Computed values

Compound, Space group, Method, Result
La3Pd3Ge8, C2/m, r²SCAN, per-atom electron population of the occupied La(5d) states 2.1; DOS-weighted average of E − EF over occupied La 5d states -2.78 eV; per-atom electron population of the occupied La(4f) states 0.2; DOS-weighted average of E − EF over occupied La 4f states -1.58 eV; per-atom electron population of the occupied Pd(4d) states 9.2; DOS-weighted average of E − EF over occupied Pd 4d states -3.65 eV
TiRh2Cu, Pmmn, r²SCAN, per-atom electron population of the occupied Ti(3d) states 2.7; DOS-weighted average of E − EF over occupied Ti 3d states -2.50 eV; per-atom electron population of the occupied Rh(4d) states 8.4; DOS-weighted average of E − EF over occupied Rh 4d states -2.60 eV; per-atom electron population of the occupied Cu(3d) states 9.7; DOS-weighted average of E − EF over occupied Cu 3d states -2.34 eV